According to DFT (r2SCAN), intermetallic Pd2Ag2Zn (space group I4/mmm) has a ρ_calc of 10.60 g/cm3, a decomposition energy (negative if stable) of -2 meV/atom, a cohesive energy of the solid of 3.39 eV/atom and a total density of states (TDOS) at EF of 0.24 per eV per atom. According to r2SCAN+U, CuZnVO4 (copper zinc vanadium oxide) (space group R-3) has a ρ_calc of 4.33 g/cm3 and a decomposition energy (negative if stable) of 20 meV/atom. According to r2SCAN+U, La5W2O12 (space group C2/m) has a ρ_calc of 7.13 g/cm3 and a decomposition energy (negative if stable) of 29 meV/atom. At the DFT (r2SCAN) level, CuAlSi2P4 (space group I-4) shows a ρ_calc of 3.04 g/cm3, a decomposition energy (negative if stable) of -9 meV/atom and a cohesive energy of the solid of 4.20 eV/atom. At the r2SCAN+rVV10 level, HgCd2S3 (space group I-4m2) shows a ρ_calc of 5.73 g/cm3, a decomposition energy (negative if stable) of 18 meV/atom and a cohesive energy of the solid of 2.68 eV/atom. At the DFT (r2SCAN) level, Ti3MnNi12H4 (titanium manganese nickel hydride) (space group P4/mmm) shows a ρ_calc of 7.90 g/cm3, a decomposition energy (negative if stable) of 54 meV/atom, a cohesive energy of the solid of 4.39 eV/atom and a total density of states (TDOS) at EF of 0.30 per eV per atom. At the DFT (r2SCAN) level, Li8Mg4Hg3ZnP8 (space group P-4m2) shows a ρ_calc of 4.11 g/cm3, a decomposition energy (negative if stable) of 32 meV/atom and a cohesive energy of the solid of 2.71 eV/atom. At the DFT (r2SCAN) level, Ca3InO4 (calcium indium oxide) (space group Pm-3m) shows a ρ_calc of 4.41 g/cm3, a decomposition energy (negative if stable) of 136 meV/atom, a cohesive energy of the solid of 5.17 eV/atom and a total density of states (TDOS) at EF of 0.11 per eV per atom. At the DFT (r2SCAN) level, LiB2C2 (space group P-3m1) shows a ρ_calc of 2.06 g/cm3, a decomposition energy (negative if stable) of 262 meV/atom, a cohesive energy of the solid of 5.87 eV/atom and a total density of states (TDOS) at EF of 0.24 per eV per atom. According to DFT (r2SCAN), Fe2CoRh (space group P4/mmm) has a ρ_calc of 9.14 g/cm3, a decomposition energy (negative if stable) of 11 meV/atom, a cohesive energy of the solid of 5.09 eV/atom and a total density of states (TDOS) at EF of 0.65 per eV per atom. According to r2SCAN+rVV10, GaGeSe (space group P6_3mc) has a ρ_calc of 5.09 g/cm3, a decomposition energy (negative if stable) of 8 meV/atom and a cohesive energy of the solid of 3.71 eV/atom. At the rev-vdW-DF2 level, RbSi2 (rubidium silicide) (space group P-3m1) shows a ρ_calc of 2.92 g/cm3, a decomposition energy (negative if stable) of 75 meV/atom and a total density of states (TDOS) at EF of 0.37 per eV per atom. According to r2SCAN+U, CoTiTa2O8 (space group Cmmm) has a ρ_calc of 7.38 g/cm3 and a decomposition energy (negative if stable) of 34 meV/atom. At the r2SCAN+rVV10 level, CdGe2Se2 (space group P-3m1) shows a ρ_calc of 5.56 g/cm3, a decomposition energy (negative if stable) of 33 meV/atom, a cohesive energy of the solid of 3.32 eV/atom and a total density of states (TDOS) at EF of 0.03 per eV per atom. According to r2SCAN+U, CaV2O4 (calcium vanadium oxide) (space group I4_1/a) has a ρ_calc of 4.18 g/cm3 and a decomposition energy (negative if stable) of 71 meV/atom. According to DFT (r2SCAN), Zn13Sb10 (zinc antimonide) (space group C2) has a ρ_calc of 6.37 g/cm3, a decomposition energy (negative if stable) of 21 meV/atom and a cohesive energy of the solid of 1.98 eV/atom.